Crystal; Symmetry; Method; Density ρ [g cm⁻³]; Average nearest-neighbor distance [Å]; a-axis lattice constant [Å]; Unit cell dimension b [Å]; c [Å]; Cell angle beta (conventional cell) [deg]
SiC7; Cm; r2SCAN; 3.389; 1.595; 10.00; 2.651; 4.662; 117.2
FeAuAs4; P2/m; PBEsol; 8.722; 2.342; 4.941; 3.560; 5.980; 90.05